Task: estimate the r²SCAN result for ordered Mg0.5Cd1.5CuO3 in P3m1 (-0.8% isotropic strain within the (0001) plane).
Answer: average DOS within approximately ±0.4 eV of the Fermi level 0.280 states/eV per atom, energy relative to the unstrained structure 0.873 meV/atom and ⟨σ∥⟩ (tension positive) -1.088 GPa

Q: What does GGA-PBEsol give for Hf5Zr2C7 in C2/m (-2% isotropic strain within the (100) plane)?
A: The average DOS within approximately ±0.4 eV of the Fermi level is 0.148 states/eV per atom, the energy relative to the unstrained structure is 17.44 meV/atom and the ⟨σ∥⟩ (tension positive) is -11.61 GPa.

Q: What does GGA-PBEsol give for CrMn2Se3 in C2/m?
A: The average DOS within approximately ±0.4 eV of the Fermi level is 0.501 states/eV per atom, the electron spin polarization in an energy window around EF is -46.10 % and the largest single-site spin moment (m_max) is 3.675 μB.

Task: estimate the r²SCAN result for Ni3GeSi2 in Pm (+2% uniaxial strain parallel to [001]).
Answer: average DOS within approximately ±0.4 eV of the Fermi level 0.291 states/eV per atom

Task: estimate the PBE+D3(BJ) result for KAsO3 in Fd-3m (remark: doubtful).
Answer: average DOS within approximately ±0.4 eV of the Fermi level 0.049 states/eV per atom

Task: estimate the r²SCAN result for LiGaIr4O8 in F-43m (keeping the LiInIr4O8 lattice) (remark: doubtful).
Answer: average DOS within approximately ±0.4 eV of the Fermi level 0.245 states/eV per atom

Task: estimate the PBE+D3(BJ) result for MoReS3Se in Pm (+1% isotropic strain within the (001) plane).
Answer: average DOS within approximately ±0.4 eV of the Fermi level 0.429 states/eV per atom, energy relative to the unstrained structure 1.909 meV/atom and ⟨σ∥⟩ (tension positive) 1.669 GPa

Q: What does GGA-PBEsol give for HfZr2Ta3N6 in Pmm2 ((010) biaxial strain, ε∥ = +1%, ε⊥ = 0)?
A: The average DOS within approximately ±0.4 eV of the Fermi level is 0.359 states/eV per atom.

Task: estimate the r²SCAN result for ordered Hf0.25Zr0.375Ti0.375Si in Pmm2 (pressure: 3 GPa).
Answer: average DOS within approximately ±0.4 eV of the Fermi level 0.455 states/eV per atom

Q: What does GGA-PBE give for ZrAs2 in Pnma (+4.5% [100]/[010] shear strain)?
A: The average DOS within approximately ±0.4 eV of the Fermi level is 0.208 states/eV per atom, the energy relative to the unstrained structure is 12.38 meV/atom and the shear stress is 4.445 GPa.

Task: estimate the GGA-PBE result for Ti5SnP6 in C2/m.
Answer: average DOS within approximately ±0.4 eV of the Fermi level 0.526 states/eV per atom

Task: estimate the GGA-PBEsol result for Ru2Si in Pnma (on the lattice of Co2Si).
Answer: average DOS within approximately ±0.4 eV of the Fermi level 0.562 states/eV per atom

Q: What does LDA give for TaW2Mo2C5 in P3m1 (P3m1-type order, 20% pairs of dissimilar atoms)?
A: The average DOS within approximately ±0.4 eV of the Fermi level is 0.294 states/eV per atom.

In the lab, Fe (γ (fcc), Fm-3m) shows an ordered moment of 0.7 μB (for Fe, approximate, metastable γ-Fe at low temperature).
Q: What does r²SCAN give for Fe in I4/mmm?
A: The average DOS within approximately ±0.4 eV of the Fermi level is 1.108 states/eV per atom and the largest single-site spin moment (m_max) is 2.509 μB.

Task: estimate the r²SCAN result for ordered Ba1.5Sr0.5ZrNbO6 in I4mm (+0.5% uniaxial strain parallel to [001]).
Answer: average DOS within approximately ±0.4 eV of the Fermi level 0.202 states/eV per atom

Task: estimate the GGA-PBEsol result for Ta5W5N12 in P321.
Answer: average DOS within approximately ±0.4 eV of the Fermi level 0.356 states/eV per atom

Task: estimate the WC result for Nb in I4/mmm.
Answer: average DOS within approximately ±0.4 eV of the Fermi level 1.129 states/eV per atom

Q: What does GGA-PBEsol give for CSi5 in C2/m?
A: The average DOS within approximately ±0.4 eV of the Fermi level is 0.091 states/eV per atom.

Task: estimate the GGA-PBEsol result for ordered Hf0.375Ti0.625N in P2/m (+3% isotropic strain within the (001) plane).
Answer: average DOS within approximately ±0.4 eV of the Fermi level 0.400 states/eV per atom, energy relative to the unstrained structure 27.73 meV/atom and ⟨σ∥⟩ (tension positive) 14.47 GPa

Task: estimate the r2SCAN+rVV10 result for Ta3VSe10 in Cm.
Answer: average DOS within approximately ±0.4 eV of the Fermi level 0.456 states/eV per atom

Task: estimate the LDA result for Nb6CN2 in P-31m (P-31m order with 33% unlike pairs).
Answer: average DOS within approximately ±0.4 eV of the Fermi level 0.381 states/eV per atom

Q: What does PW91 give for AuCuSn2 in R-3 (+1% isotropic strain within the (0001) plane)?
A: The average DOS within approximately ±0.4 eV of the Fermi level is 0.359 states/eV per atom, the energy relative to the unstrained structure is 1.445 meV/atom and the ⟨σ∥⟩ (tension positive) is 1.098 GPa.

Q: What does GGA-PBEsol give for Hf3V3Al6C10 in P-3m1?
A: The average DOS within approximately ±0.4 eV of the Fermi level is 0.230 states/eV per atom.

Q: What does PW91 give for Ru2B3C in Pmn2_1?
A: The average DOS within approximately ±0.4 eV of the Fermi level is 0.467 states/eV per atom.

Task: estimate the GGA-PBEsol result for CaMgW2Se8 in I-4.
Answer: average DOS within approximately ±0.4 eV of the Fermi level 0.191 states/eV per atom

Q: What does GGA-PBE give for PdSe2 in Pa-3 (+1.6% biaxial strain in the (111) plane)?
A: The average DOS within approximately ±0.4 eV of the Fermi level is 0.572 states/eV per atom, the energy relative to the unstrained structure is 3.119 meV/atom and the ⟨σ∥⟩ (tension positive) is 1.647 GPa.

Q: What does rev-vdW-DF2 give for PbGe2SnTe5 in P3m1 (P3m1 order with 40% unlike pairs)?
A: The average DOS within approximately ±0.4 eV of the Fermi level is 0.525 states/eV per atom and the E − E(P3m1 order, 20% unlike pairs) is 3.400 meV/atom.

Task: estimate the GGA-PBEsol result for ordered Ta0.5Nb0.5P in P-6.
Answer: average DOS within approximately ±0.4 eV of the Fermi level 0.393 states/eV per atom

Q: What does GGA-PBEsol give for ordered Hf0.5Zr0.5N in Amm2?
A: The average DOS within approximately ±0.4 eV of the Fermi level is 0.250 states/eV per atom.

Task: estimate the GGA-PBE result for TiTa2IrCo8 in Cm (+1% isotropic strain within the (001) plane).
Answer: average DOS within approximately ±0.4 eV of the Fermi level 1.163 states/eV per atom, energy relative to the unstrained structure 3.810 meV/atom and ⟨σ∥⟩ (tension positive) 5.058 GPa

Task: estimate the GGA-PBEsol result for Cu2InAlO5 in P63/mmc.
Answer: average DOS within approximately ±0.4 eV of the Fermi level 0.564 states/eV per atom, electron spin polarization in an energy window around EF -40.82 % and largest single-site spin moment (m_max) 0.572 μB

Q: What does PBE+D3(BJ) give for VW2NbS8 in Pmm2 (-0.8% isotropic strain within the (010) plane)?
A: The average DOS within approximately ±0.4 eV of the Fermi level is 0.335 states/eV per atom, the electron spin polarization in an energy window around EF is -10.02 %, the largest single-site spin moment (m_max) is 0.562 μB, the energy relative to the unstrained structure is 1.800 meV/atom and the ⟨σ∥⟩ (tension positive) is -2.082 GPa.